Calculated properties

With r²SCAN, we obtain for a neutral rhodium vacancy (V(Rh)) in Ca₂RhGeSn (#12) (30-atom cell) a density of electronic states g(E) within roughly 0.4 eV on either side of the Fermi level of 0.456 states/eV per atom. Calculations on Ni₃C (#182) with r²SCAN yield a density of electronic states g(E) within roughly 0.4 eV on either side of the Fermi level of 0.644 states/eV per atom.